First-principles data

At the r2SCAN level, interstitial H next to interstitial O in InGaZnO4 (P2/m) (with its cations ordered, in its lowest form at each charge) (remark: not checked against measurements) shows a relaxation volume (charge +1, Fermi level at the valence band top) of 15.6 Å³, a relaxation volume (charge +1, Fermi level at the conduction band bottom) of 18.8 Å³, a slope of the formation energy with tensile biaxial strain in the (001) plane (charge +1, Fermi level at the valence band top) of -1 meV/% and a slope of the formation energy with tensile strain under uniaxial stress along [100] (charge +1, Fermi level at the valence band top) of -40 meV/%. At the HSE06 level, interstitial F in bixbyite In2O3 (Ia-3) (in its lowest form at each charge) (remark: the same atoms are lower as another defect; not checked against measurements) shows a relaxation volume (charge +1, Fermi level at the valence band top) of 9.7 Å³ and a relaxation volume (charge +1, Fermi level at the conduction band bottom) of 15.6 Å³. At the HSE06 level, an oxygen interstitial defect neighboring fluorine at the carbon position ($\mathrm{O_{i}}$–$\mathrm{F_{C}}$) in 4H-carborundum (in its lowest form at each charge) (remark: not checked against measurements) shows a relaxation volume (charge 0) of 10.2 Å³, a slope of the formation energy with tensile biaxial strain in the (001) plane (charge 0) of -305 meV/%, a slope of the formation energy with tensile strain under uniaxial stress along [100] (charge 0, minimum over orientations) of -134 meV/% and a slope of the formation energy with tensile strain under uniaxial stress along [100] (charge 0, maximum over orientations) of -94 meV/%. At the r2SCAN level, hafnium at the zirconium position (HfZr) in m-zirconium(IV) oxide (in its lowest form at each charge) (remark: not checked against measurements) shows a relaxation volume (charge 0) of -0.8 Å³, a slope of the formation energy with tensile biaxial strain in the (001) plane (charge 0) of 14 meV/% and a slope of the formation energy with tensile strain under uniaxial stress along [100] (charge 0) of 4 meV/%. According to DD-r2SCAN, a nitrogen vacancy defect neighboring arsenic at the nitrogen position (VN–AsN) in gallium mononitride (GaN) (in its lowest form at each charge) (remark: not checked against measurements) has a relaxation volume (charge 0) of 14.4 Å³, a slope of the formation energy with tensile biaxial strain in the (001) plane (charge 0) of -249 meV/%, a slope of the formation energy with tensile strain under uniaxial stress along [100] (charge 0, minimum over orientations) of -112 meV/% and a slope of the formation energy with tensile strain under uniaxial stress along [100] (charge 0, maximum over orientations) of -27 meV/%. According to r2SCAN, a hydrogen interstitial defect neighboring a substitutional germanium atom ($\mathrm{H_{i}}$–$\mathrm{Ge_{C}}$) in diamond (carbon) (in its lowest form at each charge) has a relaxation volume (charge +1, Fermi level at the valence band top) of 15.4 Å³, a relaxation volume (charge +1, Fermi level at the conduction band bottom) of 16.3 Å³, a slope of the formation energy with tensile biaxial strain in the (001) plane (charge +1, Fermi level at the valence band top, minimum over orientations) of -778 meV/%, a slope of the formation energy with tensile biaxial strain in the (001) plane (charge +1, Fermi level at the valence band top, maximum over orientations) of -773 meV/%, a slope of the formation energy with tensile strain under uniaxial stress along [110] (charge +1, Fermi level at the valence band top, minimum over orientations) of -462 meV/% and a slope of the formation energy with tensile strain under uniaxial stress along [110] (charge +1, Fermi level at the valence band top, maximum over orientations) of -301 meV/%. According to r2SCAN, the Cu vacancy at the energy maximum along the 1/6[11$\bar{2}$] slip on (111) in copper (Cu) (Fm$\bar{3}$m, cubic) has a relaxation volume (far from the fault) of -3.7 Å³. At the r2SCAN (VASP) level, Ga substituting for Ru at an intrinsic stacking fault (ISF) on (111) in elemental ruthenium (Ru) (Fm$\bar{3}$m, cubic) shows a relaxation volume (far from the fault) of 1.3 Å³. According to DD-r2SCAN, B on Ge's site next to interstitial O in zinc-blende SiGe (F-43m) (an ordered alloy, in its lowest form at each charge) (remark: not checked against measurements) has a relaxation volume (charge -1, Fermi level at the valence band top) of -4.6 Å³, a relaxation volume (charge -1, Fermi level at the conduction band bottom) of -1.9 Å³, a slope of the formation energy with tensile biaxial strain in the (001) plane (charge -1, Fermi level at the valence band top) of 32 meV/%, a slope of the formation energy with tensile strain under uniaxial stress along [110] (charge -1, Fermi level at the valence band top, minimum over orientations) of -41 meV/% and a slope of the formation energy with tensile strain under uniaxial stress along [110] (charge -1, Fermi level at the valence band top, maximum over orientations) of 72 meV/%. At the HSE06 level, a fluorine interstitial defect neighboring fluorine at the oxygen position ($\mathrm{F_{i}}$–$\mathrm{F_{O}}$) in low quartz (silicon(IV) oxide) (in its lowest form at each charge) (remark: not checked against measurements) shows a relaxation volume (charge 0) of 33.2 Å³, a slope of the formation energy with tensile biaxial strain in the (001) plane (charge 0) of -129 meV/%, a slope of the formation energy with tensile strain under uniaxial stress along [100] (charge 0, minimum over orientations) of -86 meV/% and a slope of the formation energy with tensile strain under uniaxial stress along [100] (charge 0, maximum over orientations) of -33 meV/%. At the r2SCAN level, a substitutional silicon atom (SiAg) in metallic silver (Ag) (Fm$\bar{3}$m, cubic) shows a relaxation volume (216-site supercell) of -2.5 Å³, a distance from the defect atom to the nearest Ag atom of 2.88 Å and a Bader charge of the Si defect atom of -0.01 e. According to HSE06, cobalt at the gallium position (CoGa) in gallium monoarsenide (GaAs) (in its lowest form at each charge) has a relaxation volume (charge -1, Fermi level at the valence band top) of -2.2 Å³, a relaxation volume (charge -1, Fermi level at the conduction band bottom) of -20.9 Å³, a slope of the formation energy with tensile biaxial strain in the (001) plane (charge -1, Fermi level at the valence band top) of 11 meV/% and a slope of the formation energy with tensile strain under uniaxial stress along [110] (charge -1, Fermi level at the valence band top) of 6 meV/%. At the RPBE level, germanium at the tantalum position (GeTa) in rocksalt tantalum(IV) carbide (Fm$\bar{3}$m, cubic) (remark: not checked against measurements) shows a relaxation volume of 0.7 Å³, a slope of the formation energy with tensile biaxial strain in the (001) plane of -23 meV/% and a slope of the formation energy with tensile strain under uniaxial stress along [100] of -10 meV/%. According to r2SCAN (VASP), Pd on Al's site at the intrinsic stacking fault on (111) in Al (Fm-3m) has a relaxation volume (far from the fault) of -3.4 Å³. At the HSEsol level, bismuth at the zinc position (BiZn) in zinc monoxide (ZnO) (in its lowest form at each charge) (remark: not checked against measurements) shows a relaxation volume (charge +1, Fermi level at the valence band top) of 14.3 Å³, a relaxation volume (charge +1, Fermi level at the conduction band bottom) of 16.7 Å³, a slope of the formation energy with tensile biaxial strain in the (001) plane (charge +1, Fermi level at the valence band top) of -159 meV/% and a slope of the formation energy with tensile strain under uniaxial stress along [100] (charge +1, Fermi level at the valence band top) of -44 meV/%. At the PBEsol level, gold at the titanium position (AuTi) in cubic titanium(IV) carbide (remark: not checked against measurements) shows a relaxation volume of 3.3 Å³, a slope of the formation energy with tensile biaxial strain in the (001) plane of -86 meV/% and a slope of the formation energy with tensile strain under uniaxial stress along [100] of -35 meV/%. According to PBEsol, an arsenic interstitial defect ($\mathrm{As_{i}}$) in ferroelectric orthorhombic hafnium(IV) oxide (in the lowest form on its migration path) (remark: a rival form or path lies close; not checked against measurements) has a relaxation volume (charge -1, Fermi level at the valence band top) of 21.7 Å³ and a relaxation volume (charge -1, Fermi level at the conduction band bottom) of 19.9 Å³. According to HSE06, Nb on Al's site in alpha-Al2O3 (R-3c) (in its lowest form at each charge) (remark: not checked against measurements) has a relaxation volume (charge +1, Fermi level at the valence band top) of 9.2 Å³ and a relaxation volume (charge +1, Fermi level at the conduction band bottom) of 17.4 Å³. According to r2SCAN, interstitial silicon ($\mathrm{Si_{i}}$) in ditantalum silicide (Ta$_2$Si) (I4/mcm, tetragonal) (remark: a host atom left its site as it relaxed) has a relaxation volume (192-site supercell) of 17.6 Å³, a distance from the defect atom to the nearest Ta atom of 2.24 Å and a Bader charge of the Si defect atom of -0.48 e. At the r2SCAN level, molybdenum at the copper position (MoCu) in theta-copper dialuminide (remark: not checked against measurements) shows a relaxation volume of 9.6 Å³, a slope of the formation energy with tensile biaxial strain in the (001) plane of -99 meV/% and a slope of the formation energy with tensile strain under uniaxial stress along [100] of -31 meV/%. At the r2SCAN level, interstitial O in Al3Zr (I4/mmm) (D023 structure) shows a relaxation volume (200-site supercell) of 10.7 Å³, a distance from the defect atom to the nearest Al atom of 1.82 Å and a Bader charge of the O defect atom of -1.85 e. At the DD-r2SCAN level, hafnium at the yttrium position (HfY) in cubic yttrium sesquioxide (Ia$\bar{3}$, cubic) (in its lowest form at each charge) (remark: not checked against measurements) shows a relaxation volume (charge 0) of -5.1 Å³. At the HSE06 level, a vacancy of O next to interstitial H in α-quartz GeO2 (P3121) (in its lowest form at each charge) (remark: not checked against measurements) shows a relaxation volume (charge +1, Fermi level at the valence band top) of -12.0 Å³, a relaxation volume (charge +1, Fermi level at the conduction band bottom) of -3.0 Å³, a slope of the formation energy with tensile biaxial strain in the (001) plane (charge +1, Fermi level at the valence band top) of 49 meV/%, a slope of the formation energy with tensile strain under uniaxial stress along [100] (charge +1, Fermi level at the valence band top, minimum over orientations) of -1 meV/% and a slope of the formation energy with tensile strain under uniaxial stress along [100] (charge +1, Fermi level at the valence band top, maximum over orientations) of 34 meV/%. At the DD-r2SCAN level, Cr on Ga's site in β-Ga2O3 (C2/m) (in its lowest form at each charge) (remark: not checked against measurements) shows a relaxation volume (charge +2, Fermi level at the valence band top) of 1.1 Å³ and a relaxation volume (charge +2, Fermi level at the conduction band bottom) of 15.4 Å³. According to PBEsol, sulfur at the cobalt position (SCo) in CaF2-type cobalt disilicide (remark: not checked against measurements) has a relaxation volume of 8.8 Å³, a slope of the formation energy with tensile biaxial strain in the (001) plane of -83 meV/% and a slope of the formation energy with tensile strain under uniaxial stress along [100] of -26 meV/%. According to r2SCAN (VASP), Sb substituting for As at an intrinsic stacking fault (ISF) on (111) in indium monoarsenide (InAs) (F$\bar{4}$3m, cubic) (charge 0) has a relaxation volume (far from the fault) of 12.0 Å³. According to r2SCAN, interstitial H in Nb (Im-3m) has a relaxation volume (216-site supercell) of 3.1 Å³, a distance from the defect atom to the nearest Nb atom of 1.92 Å and a Bader charge of the H defect atom of -0.70 e. According to DD-r2SCAN, a magnesium interstitial defect ($\mathrm{Mg_{i}}$) in elemental silicon (Si) (in its lowest form at each charge) has a relaxation volume (charge 0) of 10.1 Å³. According to r2SCAN (VASP), Ru solute atom at an Al lattice site, coherent TB on (111), in scandium trialuminide (Al$_3$Sc) (Pm$\bar{3}$m, cubic) (a mirror twin) has a relaxation volume (far from the fault) of -2.7 Å³. According to r2SCAN, O at a vacancy trap on the Si sublattice of dipalladium silicide (Pd$_2$Si) (P$\bar{6}$2m, hexagonal) (the lowest of the inequivalent Si sites, O next to 1 Si, host Si displaced off the lattice sites) (remark: rough, from a coarse k-mesh) has a relaxation volume of 3.3 Å³. According to RPBE, iron at the molybdenum position (FeMo) in alpha-moly disilicide (I4/mmm, tetragonal) (remark: not checked against measurements) has a relaxation volume of -3.6 Å³, a local moment on the solute of 1.5 μB, a change in the total moment from the defect of 1.8 μB, a slope of the formation energy with tensile biaxial strain in the (001) plane of 55 meV/% and a slope of the formation energy with tensile strain under uniaxial stress along [100] of 21 meV/%. According to r2SCAN (VASP), B substituting for Ge at an intrinsic stacking fault (ISF) on (111) in germanium (Ge) (Fd$\bar{3}$m, cubic) (charge 0, with its carrier, as in a heavily doped crystal) has a relaxation volume (far from the fault) of -22.3 Å³.